r2SCAN + Landauer transport predicts that Si at the Σ9 (221)[1-10] symmetric tilt grain boundary in fcc Rh (taking the place of rhodium atoms, 1.15 solute atoms per square nanometre) (remark: this method missed its lab check on pure metals' clean boundaries; may not be converged) has an additional specific resistance due to the solute of 0.035 fΩ m², a RA of 0.439 fΩ m², a mean electron reflectivity of 49.8 % and an area-normalized Landauer conductance of 1.134 ×10¹⁵ S/m². HSE06-D3(BJ)//r2SCAN+rVV10 predicts that the reaction [C4H10O3P]H* + HfI4 → [C4H10O3P]HfI3* + HI at a full inhibitor layer of butylphosphonic acid (bound by BuPO3H2 + OH* → PC4H10O3* + H2O; 3.3 per nm²) on OH-terminated amorphous HfO2 (6.7 OH nm⁻²) (supercell area of 1.19 nm²) (remark: not checked against measurements; one patch of a glass that a learned potential made; the top may be a constrained point on the way into the layer) has a transition-state level, with the zero of energy at the separated reactants of -0.69 eV. DFT-r2SCAN gives a pair made of B at the Ge position and the H interstitial in zinc blende Si0.5Ge0.5 (an ordered alloy, charge 0, C3v symmetry, local vibrational mode: the 5th highest of 6, 2-fold degenerate, in a phonon gap) a proportion of the vibrational mode's kinetic energy localised on the hydrogen of the defect of 0.03. optB88-vdW//rev-vdW-DF2 gives the surface reaction MoO2Br2(ads) + B(ads) → MoO2Br(ads) + BBr(ads) on Mo(110) (remark: this method puts whole depositions too far uphill) a reaction energy for separately adsorbed reactants and products of 0.65 eV. CCSD(T)//ωB97X-D3(BJ) gives gaseous BuPO3H2 (name: butylphosphonic acid) (remark: not checked against measurements) an adiabatic ionization potential with rearrangement of the cation of 8.66 eV. DFT-r2SCAN gives an O atom (bonded to 2 Ga and 1 Zn; 3.06 Å from the defect) at interstitial H (charge +1; as a hydroxyl; nearest metals Ga at 2.3 Å, Zn at 2.4 Å, Ga at 3.3 Å, Zn at 3.3 Å and Zn at 3.4 Å) in amorphous In-Ga-Zn-O (In:Ga:Zn = 1:3:2) (remark: not checked against measurements; a learned potential made the glass; without the cell's charged background, about 0.2 eV higher per unit of positive charge; with the core hole its sign may differ) an O 1s XPS binding energy shift (initial-state approximation) referenced to the mean of all O sites in the defect-free film of 0.76 eV and an O 1s BE shift (initial state only, same atom, defective minus pristine) of 0.13 eV. optB88-vdW//rev-vdW-DF2 predicts that NHNH on Ru(0001) (remark: the same calculation in rev-vdW-DF2 missed its lab check) has a surface binding energy of the adsorbate, Eb (negative if bound) of -2.50 eV and a ΔE_form (ref. NH3(g) and H2(g)) of 0.67 eV. r2SCAN-D4//ωB97X-D3(BJ) predicts that the gas-phase DEA reaction CF3CF2CH3 + e⁻ → CH3CFCF3 + F⁻ (parent molecule: 1,1,1,2,2-pentafluoropropane) (remark: not checked against measurements) has a thermodynamic threshold (T = 0 K) of 1.62 eV.